Simulation summary

Crystal	Case	Functional	Remark	Result
H-terminated Si0.5Ge0.5(001)-(2×1), pseudomorphically strained to Si (−2.0%)	reaction GeH4(g) + H* → GeH3* + H2(g) (exchange with a surface group; the molecule's Ge atom gives one of its own H atoms to the leaving group, and takes the surface's) at a surface Si atom, periodic surface cell, 2.36 nm²	HSE06-D3(BJ)//r2SCAN+rVV10	not checked against measurements; a lower path may exist; one random arrangement of the alloy	activation barrier (from the adsorbed state) 2.16 eV; transition-state energy (relative to the separated reactants) 1.84 eV; reverse barrier (from the adsorbed products) 2.32 eV; overall barrier (largest rise from any state to a later one, desorption included) 2.16 eV
an O vacancy near the interface of amorphous Al2O3 on amorphous InGa3Zn2O8	1.3 Å into the amorphous Al2O3 from interface 2, total charge +2, reaction: H in the O vacancy + H on a nearby anion → the vacancy + H2	HISS + transition-state theory with a kT/h prefactor	one path at one site in one model; the reactants have a lower arrangement; not checked against measurements	log10 of the zero-point-corrected forward rate per second (at 125 °C) 2.8; log10 of the zero-point-corrected forward rate per second (at 400 °C) 7.2
vapor-phase elimination of atomic Cl from GeCl2(OH)2 to give GeCl(OH)2	-	B2GP-PLYP-D3(BJ)//ωB97X-D3(BJ)	not checked against measurements	bond dissociation energy at 0 K 3.96 eV
the gas-phase dissociation GaMe(Me-amd) → GaMe + Me-amd	Me-amd: N,N'-dimethylacetamidinato	ωB97M-V//ωB97X-D3(BJ)	not checked against measurements	bond dissociation energy at 0 K 2.18 eV